Computed values

compound & symmetry & case & method & remark & result \\
\hline
clean (-111) face of HfO2 in the monoclinic phase & - & F atom (in F4W; bonded to W; F-W 1.85 Å) of the adsorbed product of the step WF5* → WF4* + F* (earlier: WF6 dissociates at its bond to F), adsorbate coverage of 0.76 per nm² & HSE06 ΔSCF on r2SCAN+rVV10 geometries & its lab check passed, but had no case like this; the product may have lower forms; less sure, as electrons probably drifted into a level that the hole pulls down & binding energy Eb of the fluorine 1s level with respect to the vacuum level of the surface without adsorbates (calibrated to one measured line) 690.67 eV \\
oxidation in aqueous solution of the Si-Si bond in SiHF-Si on an edge of a ten-silicon-atom cage capped with H, mimicking a (100) face, by H2O2 together with NH3 & - & 3 additional explicit water molecules, 1 M preassociated etchant, stepwise oxidation & ωB97M-V/C-PCM//B3LYP-D4 & this method missed its lab check & ΔG(separated reactants → reactant complex) at 25 °C 21.9 kJ mol⁻¹; Gibbs free energy of the intermediate (adduct) relative to the separated reactants at 25 °C 5.1 kJ mol⁻¹; relative Gibbs energy of TS2 at 25 °C (forming Si-O, breaking Si-Si and O-O, transferring H, separated reactants = 0) 28.5 kJ mol⁻¹; ΔG(separated reactants → product complex) at 25 °C -493.1 kJ mol⁻¹ \\
monoclinic zirconium dioxide & P21/c & O_i–Ge_Zr complex, charge +1, spin 1/2, about C1 symmetry, nucleus: Zr with 8 O at 2.07 to 2.83 Å, 2.21 Å from the atom with the most spin & DD-PBE0 on HSE06 geometries & the isotropic part lacks core polarization & ⁹¹Zr anisotropic hyperfine coupling constant b (A∥ = a + 2b) -1.31 MHz \\
w-aluminum nitride & - & Sc_Al–O_N complex, charge -1, atom: Al with 1 O at 1.77 Å and 3 N at 1.87 to 1.91 Å, 1.8 Å from the defect & r2SCAN ΔSCF & such values missed their lab check, which had only other elements & Al 2p BE shift vs. pristine crystal -0.23 eV; initial-state Al 2p binding-energy shift with respect to the pristine crystal -0.18 eV; final-state contribution to the Al 2p core-level shift relative to the perfect crystal -0.05 eV \\
periclase (magnesium oxide) & - & Zn_i, N_defect = 1E+20 cm-3, zero defect charge & PBEsol (partly with r2SCAN force constants) + T-matrix and Boltzmann transport & the same calculation in r2SCAN missed its lab check & average phonon-defect scattering rate at 2 THz due to force-constant changes only 6.0 ns⁻¹; average phonon-defect scattering rate at 3 THz due to force-constant changes only 33 ns⁻¹; average phonon-defect scattering rate at 4 THz due to force-constant changes only 230 ns⁻¹; average phonon-defect scattering rate at 6 THz due to force-constant changes only 300 ns⁻¹; average phonon-defect scattering rate at 8 THz due to force-constant changes only 270 ns⁻¹; average phonon-defect scattering rate at 12 THz due to force-constant changes only 320 ns⁻¹ \\
zincblende boron arsenide & - & H_i–Va_As complex, C3v-symmetric defect, net charge +1 & PBEsol at r2SCAN's lattice & - & H–B bond length at the defect (64-site supercell, single k-point) 1.223 Å \\
(111) face of TiN with NH filling all positions of the missing next nitrogen layer & - & surface Ti atom (bonded to 3 N, and to F of the adsorbate; 0.7 Å above the adsorbate-free surface's top heavy atom) beside adsorbed atomic F, adsorbate coverage of 1.08 per nm² & r2SCAN ΔSCF on r2SCAN+rVV10 geometries & its lab check passed, but had no case like this; an idealized termination; its calibration, in a metal, may not carry over; a bond of the surface opens & binding energy of the Ti 2p3/2 photoemission line (zero at the Fermi level, calibrated using one measured line) 455.86 eV \\
single Cu adatom at a type-A step edge (square microfacet) of Ti(0001) & - & - & PBEsol & - & first-neighbor distance to Ti at the foot of the step 2.52 Å; magnitude of the Hirshfeld-partitioned spin moment at the step foot 0.01 μ_B \\
zirconium in place of an tungsten atom in amorphous W36Si14N50 & - & averaged over sites & PBEsol on r2SCAN geometries & not checked against measurements; a learned potential made the glass; only 2 sites gave a value; sites were chosen for an easy hop of the host's atom & binding energy to a neighboring W vacancy (positive = attractive) 0.55 eV; ΔEa vs W self-diffusion, vacancy hop (barrier difference − binding) -0.97 eV \\
a-Al2O3 with 7.2 OH/nm² & - & reaction O-H* + WF6 → O-WF5* + HF (first ligand exchange), 1.11 nm² surface cell & RPBE//r2SCAN+rVV10 & not checked against measurements; one patch of a glass that a learned potential made & E_rxn at the most stable site found (separated products vs. separated reactants) -0.55 eV \\
amorphous In-Ga-Zn-O (In:Ga:Zn = 2:1:2) & - & H atom (neighbours Zn at 1.62 Å (which has 3 O), Zn at 1.66 Å (3 O); nearest O at 2.46 and 2.78 Å) at an O vacancy holding two H (charge 0; as two H on metals; the missing O was bonded to 2 In and 1 Zn; nearest metals Zn at 2.0 Å, In at 2.1 Å, Zn at 2.9 Å, In at 3.1 Å and Zn at 3.4 Å) & r2SCAN & such values missed their lab check, which had only other elements; a learned potential made the glass; includes a lasting rearrangement of the glass & C_Q(²H) 0.058 MHz; asymmetry ηQ of the quadrupole coupling tensor 0.77 \\
adsorbed NH3 on the Al/Ru-terminated (110) surface of RuAl & - & surface cell area 1.01 nm² & r2SCAN+rVV10//rev-vdW-DF2 & not checked against measurements; the slab's lower magnetic state isn't used & mean adsorption energy (per adsorbate, negative for favorable adsorption) at a surface density of 1.0 nm⁻² -1.17 eV; mean adsorption energy (per adsorbate, negative for favorable adsorption) at a surface density of 2.0 nm⁻² -1.11 eV; mean adsorption energy (per adsorbate, negative for favorable adsorption) at a surface density of 3.0 nm⁻² -1.03 eV; mean adsorption energy (per adsorbate, negative for favorable adsorption) at a surface density of 3.9 nm⁻² -0.94 eV; mean adsorption energy (per adsorbate, negative for favorable adsorption) at a surface density of 4.9 nm⁻² -0.85 eV; mean adsorption energy (per adsorbate, negative for favorable adsorption) at a surface density of 5.9 nm⁻² -0.78 eV \\